Formula; Case; Method; Remark; Result
bare Ir(111); "F atom (bonded to C; one of 6 alike) of intact adsorbed hexafluorobutadiene, coverage 0.98 per nm²"; RPBE ΔSCF on r2SCAN+rVV10 geometries; not checked against measurements; ΔEB(F 1s) + Φ(adsorbate-free surface), relative to the average over 6 F bonded to C in gaseous C₄F₆ -3.64 eV
bare (110) face of RuAl; "F atom (bonded to Ta, and to Ru of the surface; one of 2 alike) of intact adsorbed TaF5, adsorbed at an areal density of 1.00/nm²"; r2SCAN ΔSCF on r2SCAN+rVV10 geometries; not checked against measurements; "ΔEB(F 1s) + Φ(adsorbate-free surface), relative to the average over 5 F bonded to Ta in gaseous TaF₅ -4.01 eV; initial-state part of the F 1s shift (relative to F bonded to Ta in gaseous TaF5, a mean over 5 such atoms, after adding the adsorbate-free surface's work function) -0.80 eV; final-state (screening) part of the F 1s shift (relative to F bonded to Ta in gaseous TaF5, a mean over 5 such atoms, after adding the adsorbate-free surface's work function) -3.21 eV"
bare w-ZnO(101̄0); "F atom (in F4W; bonded to W; one of 3 alike) of the adsorbed product of the step WF5* → WF4* + F* (earlier: WF6 dissociates at its bond to F), adsorbed at an areal density of 0.75/nm²"; PBEsol ΔSCF on r2SCAN+rVV10 geometries; "not checked against measurements; the product may have lower forms; less sure, as electrons probably drifted into a level that the hole pulls down"; EB(F 1s) − EB(F 1s, F bonded to W in WF₆ gas) -2.94 eV
OH-terminated MgO(111) with a bridging OH density of 13.1 nm⁻²; "F atom (in F5W; bonded to W; accepting 2 H bonds from O; one of 5 alike) of reacted WF6 (split into F5OW (with O from the slab, with no bond to the surface) and F (on Mg)), adsorbed at an areal density of 1.09/nm²"; HSE06 ΔSCF on r2SCAN+rVV10 geometries; "not checked against measurements; other products may be lower"; EB(F 1s) − EB(F 1s, F bonded to W in WF₆ gas) -5.58 eV